{"formula": "interstitial O in amorphous InGaZnO4 of low density (5.24 g/cm³)", "case": "at a site where it rests at charge 0 as a peroxide ion, with O bonded to Ga at 1.94 Å, Ga at 1.97 Å, and O bonded to Zn at 1.97 Å, In at 2.34 Å", "xc": "DD-PBE0", "remark": "a learned potential made the glass; not checked against measurements, and a related check on crystals missed; a single hole may be bound too weakly; one site in one model; includes a lasting rearrangement of the glass", "(0/−1) defect level below the bottom of the conduction band [eV]": 1.32, "(−1/−2) defect level below the bottom of the conduction band [eV]": 1.52, "(0/−1) defect level above the top of the valence band [eV]": 2.58, "(−1/−2) defect level above the top of the valence band [eV]": 2.39}